Computed values

Ga₄TeS₃H₄ in P1; r²SCAN+D3(BJ); average distance between Te and its 3 nearest neighbours: 2.599 angstrom
IrAsTe in Pca2₁; LDA (remark: doubtful: it includes the strain energy of another functional's geometry); enthalpy of formation: -0.46 eV per atom
MgScGa₆ in P4/mmm; PBEsol; compression modulus: 69 GPa
Mn₃Rh in Pm3̄m; PBEsol; lattice constant a: 3.552 angstrom; ρ_calc: 9.920 g/cc; average nearest-neighbor distance: 2.512 angstrom; smallest first-neighbour distance of manganese: 2.512 angstrom; longest Mn bond length in the first coordination shell: 2.512 angstrom
WC-type MoC, +2% biaxial strain in the (10-10) plane; r2SCAN; wavenumber of the lowest-lying optical phonon at the Brillouin zone centre (negative if imaginary): 450.4 cm^-1
TiNbMoPt in F4̄3m, on the lattice of TiNbMoCo; PBEsol; wavenumber of the lowest-lying optical phonon at the Brillouin zone centre (negative if imaginary): 183.4 cm^-1
Ba₂LaSbO₆ in C2/m; PBEsol; enthalpy of formation: -2.69 eV per atom
ScTiB₄ in P6/mmm; PBEsol; mean atomic volume: 9.1 Å³/atom
Cu₃Ag in I4/mmm, on the lattice of Cu3In; PBEsol; bulk resistivity at room temperature: 2.6 μΩ cm
NbAg₃ in P4/nmm; r2SCAN (remark: without LO-TO splitting); highest-frequency Γ mode without LO–TO splitting: 211 cm^-1
CdZrN₂ in R3̄m; PBEsol; mean atomic volume: 12.6 Å³/atom
Ge6SiO8 in F-43m; MS1 (remark: doubtful: it includes the strain energy of another functional's geometry); enthalpy of formation: -1.49 eV per atom
SnSi7C8 in R3m; PET-OMat-S+D3(BJ) (machine-learned potential); C44: 141.2 GPa; polycrystalline Poisson's ratio ν (Hill average): 0.177; empirically estimated Vickers hardness: 24.99 GPa; polycrystalline longitudinal sound velocity: 10.39 km/s; transverse sound velocity vt of the polycrystalline aggregate: 6.507 km/s; Debye characteristic temperature from elastic data: 961.6 K
CrCu3Te2Se2 in Cmm2; MS-B86bl; enthalpy of formation: -0.17 eV per atom
MgAgAs-type TiPtGe, +1.5% biaxial strain in the (110) plane; PBEsol; E_strained − E_unstrained: 6.495 meV/atom; average of the two in-plane principal stresses (tension taken as positive): 3.913 GPa
Ga₂Se₂Te in I4₁md; B1WC; calculated band gap: 2.62 eV
Ca₂Ga₃ in Immm; MACE-MPA-0 (machine-learned potential) (remark: without LO-TO splitting); highest-frequency Γ mode without LO–TO splitting: 184 cm^-1
Pt₃O₈ in R3̄; SevenNet-l3i5 (machine-learned potential) (remark: without LO-TO splitting); highest-frequency Γ mode without LO–TO splitting: 645 cm^-1
Ir2CdAl in P4/mmm, on the lattice of Ir2ZnAl; PET-OMat-S (machine-learned potential) (remark: without LO-TO splitting); highest-frequency Γ mode without LO–TO splitting: 397 cm^-1
SnVS₃Se in P3m1; SCAN+rVV10; enthalpy of formation: -0.48 eV per atom
Hg3CdSe2Te2 in Pmm2; PET-OMat-S (machine-learned potential); G_VRH: 13.73 GPa; modulus of elasticity (Hill average): 36.62 GPa; polycrystalline Poisson's ratio ν (Hill average): 0.333; polycrystalline longitudinal sound velocity: 2.810 km/s; transverse sound velocity vt of the polycrystalline aggregate: 1.405 km/s; Debye characteristic temperature from elastic data: 145.4 K
SnSi₃ in Imm2, +1.6% uniaxial strain along [001]; HSE06; lattice constant a: 4.010 angstrom; b: 13.23 angstrom; c-axis lattice parameter: 7.096 angstrom; ρ_calc: 3.581 g/cc; average nearest-neighbor distance: 2.424 angstrom; smallest first-neighbour distance of silicon: 2.374 angstrom
Cu₂As in Fm3̄m; r²SCAN+SOC; electronic density of states near the Fermi level (within about 0.2 eV): 0.388 states/eV per atom; average Fermi velocity: 8.080 10⁵ m/s; Drude plasma energy ħω_p averaged over directions: 6.770 eV; direction-averaged ρλ: 9.076 10⁻¹⁶ Ω m²
TaV2C in Cmcm; HSE06; electronic density of states near the Fermi level (within about 0.2 eV): 0.255 states/eV per atom; G_VRH: 176.8 GPa; modulus of elasticity (Hill average): 439.0 GPa; polycrystalline Poisson's ratio ν (Hill average): 0.242; polycrystalline longitudinal sound velocity: 7.028 km/s; transverse sound velocity vt of the polycrystalline aggregate: 4.101 km/s
Ag₃VTe₄ in P4̄3m, +1% biaxial strain in the (110) plane; HSE06; wavenumber of the lowest-lying optical phonon at the Brillouin zone centre (negative if imaginary): 34.25 cm^-1
MgScNS in P4/mmm; HISS; calculated band gap: 2.18 eV
CuBSe₂ in C2/m; r2SCAN; calculated band gap: 0.00 eV
HfTiO₄ in I4₁md, +2.4% uniaxial strain along [001]; PET-OMat-S+D3(BJ) (machine-learned potential); mean atomic volume: 11.6 Å³/atom
LiScAuAl in F4̄3m; MS2; electron band mass: 0.73 m0
Sn₂Ge₄SiC in Fmm2; SevenNet-0 (machine-learned potential) (remark: doubtful: it relaxed to a cell whose proportions differ from the given one's by over 8%; without LO-TO splitting); highest-frequency Γ mode without LO–TO splitting: 529 cm^-1
Ca2Rh3As in R-3m, -1% biaxial strain in the (0001) plane; r2SCAN; mean atomic volume: 17.3 Å³/atom
YB2 in C2/m, on the lattice of YC2; r2SCAN; electronic density of states near the Fermi level (within about 0.2 eV): 0.302 states/eV per atom; Drude plasma energy ħω_p averaged over directions: 4.203 eV; direction-averaged ρλ: 16.38 10⁻¹⁶ Ω m²